Computed values

Compound	Space group	System	Theory	Formation energy [eV]
VKS₂O₈	C2/m, #12	neutral H at an interstitial site, 36-atom supercell, elemental reference states	DFT-r2SCAN	0.81
Zr₂ScMg₃	C2/m, #12	neutral Mg-site vacancy (next to 6 Mg, 4 Sc and 2 Zr), 36-atom supercell, elemental reference states	r2SCAN+D3(BJ)	1.88